{"compound": "CH3CO(a) → CH3(a) + CO(a) on the ruthenium (0001) surface", "method": "optB88-vdW//rev-vdW-DF2", "remark": "not checked against measurements", "reaction energy (each species adsorbed separately) [eV]": -0.60}
{"compound": "bare Mo(110)", "system": "reaction MoCl5 → MoCl4* + Cl* at a full inhibitor layer of butanoic acid (bound by nPrCOOH → C4H7O* + O* + ½ H2; 3.9 per nm²), 1.54 nm² cell", "method": "optB88-vdW//r²SCAN+rVV10", "remark": "not checked against measurements; other bonds change too; the inhibitors move aside, over an unknown barrier", "reaction energy (from the separated reactants to the adsorbed products) [eV]": -1.30}